First-principles data

rev-vdW-DF2 with HSE06 band edges run on 2H-tungsten diselenide, rhodium dopant on a tungsten site (Rh(W)), with the pure elements as reservoirs (remark: not checked against measurements) finished: formation energy with Fermi level in mid gap = 2.75 eV, most stable charge with Fermi level in mid gap = 0.00 e
rev-vdW-DF2 with HSE06 band edges run on B-Ta2O5 (C2/c), interstitial H, with the pure elements as reservoirs (remark: a lower state may be missing; not checked against measurements) finished: formation energy with Fermi level in mid gap = -0.81 eV, most stable charge with Fermi level in mid gap = 1 e
r2SCAN with HSE06 band edges run on CuAu-I GaAlAs2, gadolinium dopant on an aluminum site (Gd(Al)), an ordered alloy, with the pure elements as reservoirs (remark: the guest's 4f shell is frozen; not checked against measurements) finished: formation energy with Fermi level in mid gap = -0.01 eV, most stable charge with Fermi level in mid gap = 0.00 e
HSE06 run on zincblende GeSi, iridium dopant on a silicon site (Ir(Si)), with the pure elements as reservoirs (remark: a hybrid suits this metal reservoir poorly; not checked against measurements) finished: formation energy with Fermi level in mid gap = 1.18 eV, most stable charge with Fermi level in mid gap = 0.00 e, formation energy with Fermi level at valence band top (charge +1) = 0.76 eV, formation energy with Fermi level at valence band top (charge 0) = 1.18 eV, formation energy with Fermi level at valence band top (charge -1) = 1.99 eV
HSE06 run on zirconia (Pca2_1), arsenic dopant on an oxygen site (As(O)), on the 4a site with 3 Zr + 1 O neighbours at a mean 2.23 Å, with the pure elements as reservoirs (remark: not checked against measurements) finished: formation energy with Fermi level in mid gap = 8.43 eV, most stable charge with Fermi level in mid gap = 1 e, formation energy with Fermi level at valence band top (charge +3) = 0.32 eV, formation energy with Fermi level at valence band top (charge +1) = 5.67 eV, formation energy with Fermi level at valence band top (charge -1) = 12.23 eV
r2SCAN with HSE06 band edges run on rhombohedral barium titanate (R3m), interstitial potassium atom (K(i)), with the pure elements as reservoirs (remark: a lower state may be missing; not checked against measurements) finished: formation energy with Fermi level in mid gap = 5.05 eV, most stable charge with Fermi level in mid gap = 1 e
r2SCAN+rVV10 with HSE06 band edges + a polaron self-interaction correction run on zincblende zinc telluride, germanium dopant on a tellurium site (Ge(Te)), with the pure elements as reservoirs (remark: not checked against measurements) finished: formation energy with Fermi level in mid gap = 2.65 eV, most stable charge with Fermi level in mid gap = -1 e
r2SCAN with HSE06 band edges run on hexagonal lanthanum oxide (P-3m1), interstitial silicon atom (Si(i)), with the pure elements as reservoirs (remark: a lower state may be missing; an unsure finite-size correction; not checked against measurements) finished: formation energy with Fermi level in mid gap = 0.21 eV, most stable charge with Fermi level in mid gap = 4 e
rev-vdW-DF2 with HSE06 band edges run on cristobalite-like GeSe2 (I-42d), Sb on Se's site, with the pure elements as reservoirs (remark: not checked against measurements) finished: formation energy with Fermi level in mid gap = 1.22 eV, most stable charge with Fermi level in mid gap = 0.00 e
HSE06 run on bixbyite In2O3 (Ia-3), Ce on In's site, on the 24d site with 6 O neighbours at a mean 2.19 Å, with the pure elements as reservoirs (remark: a lower state may be missing; a hybrid suits this metal reservoir poorly; not checked against measurements) finished: formation energy with Fermi level in mid gap = -6.35 eV, most stable charge with Fermi level in mid gap = 1 e, formation energy with Fermi level at valence band top (charge +1) = -7.66 eV
HSE06 run on ceria (CeO2), carbon dopant on a cerium site (C(Ce)), with the pure elements as reservoirs (remark: a hybrid suits this metal reservoir poorly; not checked against measurements) finished: formation energy with Fermi level in mid gap = 9.53 eV, most stable charge with Fermi level in mid gap = 0.00 e, formation energy with Fermi level at valence band top (charge +4) = 4.51 eV, formation energy with Fermi level at valence band top (charge 0) = 9.53 eV
r2SCAN with HSE06 band edges run on tetragonal lead titanate, chromium dopant on a lead site (Cr(Pb)), with the pure elements as reservoirs (remark: not checked against measurements) finished: formation energy with Fermi level in mid gap = -0.38 eV, most stable charge with Fermi level in mid gap = 1 e
rev-vdW-DF2 with HSE06 band edges run on B3 aluminum arsenide, interstitial argon atom (Ar(i)), with the pure elements as reservoirs (remark: a lower state may be missing; not checked against measurements) finished: formation energy with Fermi level in mid gap = 4.26 eV, most stable charge with Fermi level in mid gap = 0.00 e
r2SCAN with HSE06 band edges run on cubic diamond (carbon), interstitial cobalt atom (Co(i)), with the pure elements as reservoirs (remark: a lower state may be missing; not checked against measurements) finished: formation energy with Fermi level in mid gap = 14.92 eV, most stable charge with Fermi level in mid gap = 0.00 e
HSE06 run on tellurantimony (antimony telluride), arsenic dopant on a tellurium site (As(Te)), on the 6c site with 3 Sb neighbours at a mean 3.00 Å, with the pure elements as reservoirs (remark: an unsure finite-size correction; not checked against measurements) finished: formation energy with Fermi level in mid gap = 0.29 eV, most stable charge with Fermi level in mid gap = -1 e, formation energy with Fermi level at valence band top (charge -1) = 0.51 eV
HSE06 run on t-hafnium oxide, boron dopant on a hafnium site (B(Hf)), with the pure elements as reservoirs (remark: a hybrid suits this metal reservoir poorly; not checked against measurements) finished: formation energy with Fermi level in mid gap = 5.39 eV, most stable charge with Fermi level in mid gap = -1 e, formation energy with Fermi level at valence band top (charge -1) = 8.54 eV
HSE06 run on In4AsP3 (P-43m), interstitial titanium atom (Ti(i)), an ordered alloy, with the pure elements as reservoirs (remark: a lower state may be missing; a hybrid suits this metal reservoir poorly; not checked against measurements) finished: formation energy with Fermi level in mid gap = 0.55 eV, most stable charge with Fermi level in mid gap = 2 e, formation energy with Fermi level at valence band top (charge +4) = -1.06 eV, formation energy with Fermi level at valence band top (charge +3) = -1.02 eV, formation energy with Fermi level at valence band top (charge +2) = -0.60 eV, formation energy with Fermi level at valence band top (charge +1) = 0.47 eV
rev-vdW-DF2 with HSE06 band edges run on cubic scandium oxide, titanium dopant on a scandium site (Ti(Sc)), on the 8a site with 6 O neighbours at a mean 2.12 Å, with the pure elements as reservoirs (remark: not checked against measurements) finished: formation energy with Fermi level in mid gap = 0.95 eV, most stable charge with Fermi level in mid gap = 1 e
rev-vdW-DF2 with HSE06 band edges run on zincblende indium arsenide (F-43m), interstitial oxygen atom (O(i)), with the pure elements as reservoirs (remark: a lower state may be missing; not checked against measurements) finished: formation energy with Fermi level in mid gap = -0.80 eV, most stable charge with Fermi level in mid gap = 0.00 e
rev-vdW-DF2 with HSE06 band edges run on zinc-blende GaAs (F-43m), interstitial Co, with the pure elements as reservoirs (remark: a lower state may be missing; not checked against measurements) finished: formation energy with Fermi level in mid gap = 2.29 eV, most stable charge with Fermi level in mid gap = 1 e
HSE06 run on cubic cadmium sulfide (F-43m), chromium dopant on a cadmium site (Cr(Cd)), with the pure elements as reservoirs (remark: a hybrid suits this metal reservoir poorly; not checked against measurements) finished: formation energy with Fermi level in mid gap = 0.18 eV, most stable charge with Fermi level in mid gap = 0.00 e, formation energy with Fermi level at valence band top (charge +2) = -0.72 eV, formation energy with Fermi level at valence band top (charge +1) = -0.67 eV, formation energy with Fermi level at valence band top (charge 0) = 0.18 eV
rev-vdW-DF2 with HSE06 band edges run on alpha-tin monoxide, lanthanum dopant on a tin site (La(Sn)), with the pure elements as reservoirs (remark: an unsure finite-size correction; not checked against measurements) finished: formation energy with Fermi level in mid gap = -3.28 eV, most stable charge with Fermi level in mid gap = 1 e
r2SCAN+rVV10 with HSE06 band edges run on gallium antimonide-I, zinc dopant on a gallium site (Zn(Ga)), with the pure elements as reservoirs (remark: an unsure finite-size correction; not checked against measurements) finished: formation energy with Fermi level in mid gap = 0.17 eV, most stable charge with Fermi level in mid gap = -1 e
r2SCAN with HSE06 band edges run on wurtzite aluminum nitride, sulfur dopant on a nitrogen site (S(N)), with the pure elements as reservoirs (remark: not converged with the cell's size; not checked against measurements) finished: formation energy with Fermi level in mid gap = 2.32 eV, most stable charge with Fermi level in mid gap = 1 e